- N on Si's site with added H near the interface of SiO2 on Si0.75Ge0.25(001) strained to Si, z = 3.8 Å into Si$_{0.75}$Ge$_{0.25}$, with z = 0 at interface 1: TASK (remark: one site in one model; one charge is only metastable; the passivant doesn't stay bonded at the defect; the same calculation in HSE06 missed its lab check) energy of the 0/-1 transition level relative to the valence-band edge of Si$_{0.75}$Ge$_{0.25}$ 0.96 eV